Computed values

According to HSE, AgRhGeS4 (space group Imma, #74) (in the AgRhSnS4 lattice) has a calculated energy band gap of 1.4 eV.

According to GW (G0W0@r2SCAN), ordered Sn0.25Si0.75 (space group P-4m2, #115) (-1.5% [100] uniaxial strain) has a calculated energy band gap of 0.6 eV.